We ran r2SCAN+rVV10 on rev-vdW-DF2 geometries on an ordered monolayer of the phosphonic acid C6H7O3P (R-PO(OH)2 → RPO3H* + ½ H2, R = phenyl) on pristine (111) facet of Al (4.15 molecules/nm², 2 per cell) (remark: not checked against measurements) and found that its work function Φ of the uncoated substrate is 4.15 eV.